Li4NpO5 (space group I4/m) by r²SCAN and HSE06 → position of the strongest infrared absorption band 593 cm^-1, intensity of the strongest infrared line 2207 km/mol, combined IR intensity of all vibrational modes 7495 km/mol, highest LO frequency of the IR-active modes 774 cm^-1
Ta3SbP6O24 (space group R3, No. 146) by r2SCAN → one-dimensional r.m.s. amplitude of vibration of tantalum atoms at 298 K 0.072 Å, one-dimensional r.m.s. amplitude of vibration of antimony atoms at 298 K 0.089 Å, one-dimensional r.m.s. amplitude of vibration of phosphorus atoms at 298 K 0.083 Å, one-dimensional r.m.s. amplitude of vibration of oxygen atoms at 298 K 0.122 Å
Sr3Co2NbO9 (space group C2) by r²SCAN+U (remark: has imaginary modes; may be too low, without LO-TO splitting) → maximum phonon frequency 848 cm^-1
defect chalcopyrite zinc aluminum selenide by r2SCAN → electronic contribution to the dielectric constant 5.64, vibrational part of the static dielectric constant 2.68, RI 2.37, birefringence Δn 0.004, sub-bandgap reflectance 0.166, αel 24.5 Å³ per formula unit
ordered Cd0.75Zn0.25Te (space group P-43m, No. 215) by r²SCAN + SOC → ni(600 K) 3.8e+14 cm⁻³, ni(900 K) 2.4e+16 cm⁻³
TiBi3O7 (space group C2221, No. 20) by r2SCAN → first-neighbor distance r(Ti–O) 1.88 Å, first-neighbor distance r(Bi–O) 2.22 Å
Al3Pt2 (space group P-3m1, No. 164), at 300 kelvin by r2SCAN → median phonon MFP for thermal transport 77 nm, median phonon group velocity (heat-carrying modes) 2.7 km s⁻¹, median lifetime of heat-carrying phonons 23 ps
CaZrN2 (space group R-3m), at 600 K by r2SCAN → 100 × F_cubic/F_harmonic at classical thermal displacements 17, percent 4-phonon contribution to τ⁻¹ of heat-carrying phonons 15, percentage contribution of tunneling to thermal conductivity 7
LiZnPO4 (space group Pna21) by r2SCAN → Δa/a0 in percent at a ΔV/V0 of 1% 0.32, percentage b-axis strain at 1% volumetric strain 0.33, Δc/c (%) per 1% ΔV/V 0.36
Sr6CuC2N7 (space group P21/c, No. 14), hole-type charge carriers by r²SCAN + SOC (remark: The undoped crystal's own electrons and holes change the coefficient by 10 μV/K or more up to 10¹⁸ per cm³ at 900 K, and the second set's often at heavier doping and lower temperature too. Those values hang on the gap, and on giving electrons and holes the same relaxation time. r2SCAN usually makes a gap too narrow. HSE06 gives these bands a gap of 2.31 eV; The holes are so heavy that they may hop rather than move in bands, which the calculation assumes) → Seebeck coefficient α for a doping density of 1e+18/cm³ at 600 K 792 μV K⁻¹, Seebeck coefficient α for a doping density of 1e+19/cm³ at 600 K 594 μV K⁻¹, Seebeck coefficient α for a doping density of 1e+20/cm³ at 600 K 395 μV K⁻¹, Seebeck coefficient α for a doping density of 1e+21/cm³ at 600 K 191 μV K⁻¹
Ti2MnNiO6 (space group R3, No. 146) by r²SCAN+U → maximum phonon frequency 747 cm^-1, highest Γ-point LO phonon wavenumber 743 cm^-1, mean phonon frequency 369 cm^-1, Debye temp. (from avg. phonon frequency) 708 K, width of the largest phonon bandgap 0 cm^-1, zero-point energy (ZPE) 68.6 meV per atom
ordered Hg0.5Zn0.5Te (space group Pmn21, No. 31) by r²SCAN+rVV10 → average vibrational frequency of the mercury atoms 60 cm^-1, average vibrational frequency of the zinc atoms 135 cm^-1, average vibrational frequency of the tellurium atoms 113 cm^-1
indium sulfide (space group Imm2, No. 44) by r²SCAN+rVV10 and r²SCAN → longitudinal e_max 0.34 C m⁻², maximum longitudinal piezoelectric coefficient d33* 8.5 pC/N, largest piezoelectric shear constant d 18.5 pC/N, magnitude of the hydrostatic piezoelectric coefficient dh 0.5 pC/N, maximum longitudinal piezoelectric voltage coefficient g33* 108 mV m/N, square of the maximum thickness-mode electromechanical coupling factor 2.8 %
Al2MnSeS3 (space group P1, No. 1) by r2SCAN → average vibrational frequency of the manganese atoms 160 cm^-1, average vibrational frequency of the aluminum atoms 325 cm^-1, average vibrational frequency of the selenium atoms 149 cm^-1, average vibrational frequency of the sulfur atoms 254 cm^-1
Ba3GeO4 (space group Pmn21, No. 31), hole-type charge carriers by r²SCAN + SOC → Seebeck coefficient α for a doping density of 1e+18/cm³ at 900 K 747 μV K⁻¹, Seebeck coefficient α for a doping density of 1e+19/cm³ at 900 K 549 μV K⁻¹, Seebeck coefficient α for a doping density of 1e+20/cm³ at 900 K 353 μV K⁻¹, Seebeck coefficient α for a doping density of 1e+21/cm³ at 900 K 174 μV K⁻¹
BiCs3O3 (space group P213, No. 198) by r²SCAN and r²SCAN+rVV10 (remark: signs depend on the cell's orientation) → r41 (electronic contribution) 0.07 pm/V